When germanium impurity at the CSL Σ3 (112)[1-10] symmetric tilt boundary in face-centred cubic copper (one solute atom per 0.63 nm²) is calculated with GGA-PBEsol (remark: the same calculation in r2SCAN missed its lab check), the E$_{seg}$,min (from a bulk Cu substitutional site, negative if bound) is -0.11 eV.

When vanadium at the coincidence-lattice interface of copper (111) with the nitrogen-terminated (0001) face of WC-type TaN (one solute atom per 0.66 nm², matched at 4:3 surface cells, rotated by 30°, TaN strained by -0.6% and -0.6%) is calculated with GGA-PBEsol (remark: not checked against measurements; an idealized interface, with no sites tried inside the TaN; the two sides sheared, so it depends on the coverage), the E$_{seg}$,min (from a bulk Cu substitutional site, negative if bound) is -2.87 eV.